Calculated properties

According to HSE, cubic HgTe (#216) (+2% uniaxial strain along [111]) has an E_strained − E_unstrained of 1.919 meV/atom and a uniaxial tensile stress (negative in compression) of 1.129 GPa.
According to DFT-LDA, MgCu2SiS4 (#31) (+1.5% biaxial strain in the (001) plane, other dimensions held) has an E_strained − E_unstrained of 4.799 meV/atom and an avg. in-plane stress (+ = tension) of 2.743 GPa.
According to MACE-MPA-0 (machine-learned potential), thortveitite-type In2Ge2O7 (C2/m) (+2.4% shear strain between [100] and [010]) has an E_strained − E_unstrained of 1.115 meV/atom and a τ of 1.101 GPa.
According to GGA-PBEsol, Sb3AlNAs3 (#8) (+3% biaxial strain in the (001) plane) has an E_strained − E_unstrained of 8.501 meV/atom and an avg. in-plane stress (+ = tension) of 1.881 GPa.
According to GGA-PBEsol, CdHgSeTe (Pm) (-1.6% uniaxial strain along [001]) has an E_strained − E_unstrained of 0.929 meV/atom and a uniaxial tensile stress (negative in compression) of -0.617 GPa.
According to GGA-PBEsol, Al2O3 (R3m) (-1.5% biaxial strain in the (0001) plane) has an E_strained − E_unstrained of 7.808 meV/atom and an avg. in-plane stress (+ = tension) of -9.063 GPa.
According to DFT-LDA, SnGe4Se4Te (#160) (+0.75% biaxial strain in the (0001) plane) has an E_strained − E_unstrained of 0.863 meV/atom and an avg. in-plane stress (+ = tension) of 0.784 GPa.
At the GGA-PBEsol level, CsKPdCl4 (#47) (+3% biaxial strain in the (001) plane, other dimensions held) shows an E_strained − E_unstrained of 4.944 meV/atom and an avg. in-plane stress (+ = tension) of 0.752 GPa.
At the GGA-PBEsol level, InAl3SbAs3 (#156) (-3% biaxial strain in the (10-10) plane) shows an E_strained − E_unstrained of 18.30 meV/atom and an avg. in-plane stress (+ = tension) of -3.874 GPa.
At the GGA-PBEsol level, Ga3Al2BAs6 (#156) (+0.8% biaxial strain in the (0001) plane) shows an E_strained − E_unstrained of 1.374 meV/atom and an avg. in-plane stress (+ = tension) of 1.277 GPa.
At the r2SCAN+rVV10 level, 2H-MoTe2 (#194) (-1% uniaxial strain along [11-20]) shows an E_strained − E_unstrained of 1.048 meV/atom and a uniaxial tensile stress (negative in compression) of -1.225 GPa.
At the r²SCAN level, beta-PtO2 (-4.5% uniaxial strain along [001], other dimensions held) shows an E_strained − E_unstrained of 34.78 meV/atom and a uniaxial tensile stress (negative in compression) of -22.79 GPa.
According to GGA-PBEsol, BaHfP2O8 (C2/m) (+0.75% uniaxial strain along [001]) has an E_strained − E_unstrained of 0.231 meV/atom and a uniaxial tensile stress (negative in compression) of 0.666 GPa.
According to GGA-PBEsol, Zn2SnSiAs4 (#121) (+1.6% biaxial strain in the (001) plane) has an E_strained − E_unstrained of 3.493 meV/atom and an avg. in-plane stress (+ = tension) of 1.489 GPa.
At the MACE-MPA-0+D3(BJ) (machine-learned potential) level, 2H-WS2 (P63/mmc) (+1.5% biaxial strain in the (0001) plane) shows an E_strained − E_unstrained of 7.555 meV/atom and an avg. in-plane stress (+ = tension) of 4.344 GPa.
According to GGA-PBEsol, InGaNAs (R3m) (-2% biaxial strain in the (0001) plane) (remark: doubtful) has an E_strained − E_unstrained of 7.150 meV/atom.
According to r²SCAN, HgSc2Se2Te2 (#5) (+3% biaxial strain in the (001) plane) has an E_strained − E_unstrained of 7.738 meV/atom and an avg. in-plane stress (+ = tension) of 1.223 GPa.
According to r²SCAN, BeCd2ZnS4 (R3m) (-1.2% uniaxial strain along [11-20]) has an E_strained − E_unstrained of 0.584 meV/atom and a uniaxial tensile stress (negative in compression) of -0.750 GPa.
At the DFT-LDA level, cubic TiS2 (+4.5% shear strain between [110] and [001]) shows an E_strained − E_unstrained of 4.880 meV/atom and a τ of 1.935 GPa.
At the MACE-MPA-0 (machine-learned potential) level, MnCoPtNi (#47) (+0.75% biaxial strain in the (001) plane) shows an E_strained − E_unstrained of 1.193 meV/atom and an avg. in-plane stress (+ = tension) of 1.952 GPa.
According to r²SCAN, 4H-ZnS (P63mc) (+1% uniaxial strain along [0001]) has an E_strained − E_unstrained of 0.675 meV/atom and a uniaxial tensile stress (negative in compression) of 1.279 GPa.
At the r2SCAN+D3(BJ)-ATM level, Ag2TeI4 (#87) (+0.8% biaxial strain in the (100) plane) shows an E_strained − E_unstrained of 0.464 meV/atom and an avg. in-plane stress (+ = tension) of 0.256 GPa.
According to SevenNet-l3i5 (machine-learned potential), ZnGeN2 (#166) (+2% biaxial strain in the (10-10) plane, other dimensions held) has an E_strained − E_unstrained of 11.06 meV/atom and an avg. in-plane stress (+ = tension) of 8.490 GPa.
At the OFR2 level, ScAlN2 (#156) (-2.25% uniaxial strain along [11-20]) shows an E_strained − E_unstrained of 3.739 meV/atom and a uniaxial tensile stress (negative in compression) of -4.328 GPa.